At the DFT (r2SCAN) level, ε-Co (P4132) shows a maximum magnetic moment on an individual atom of 1.97 μB, a spontaneous magnetization of 1.94 T, an absolute DOS spin polarization at E_F of 68 % and a min(E_non-FM) − E_FM of 269 meV per magnetic atom. In experiments on Co (hcp, P63/mmc), the saturation magnetisation is 1.817 T. In experiments on Co (phase not stated), the ordered moment is 1.71 μB (for Co, net of 3d and 4s parts, neutron diffraction).

According to r²SCAN's bands fitted to HSE06's (with spin-orbit coupling), LaCuTeS (P21/c) has a HSE06+SOC band gap of the bands used of 0.85 eV.

At the hybrid DFT (HSE06) level, lithium niobite (LiNbO2) shows a lattice thermal conductivity along the most conductive direction at 300 K from the Boltzmann transport equation with HSE06 of 24.09 W/m·K.

At the DFT (r2SCAN) level, Zr4Fe4Si7 (I4/mmm) shows a K_0 of 158 GPa.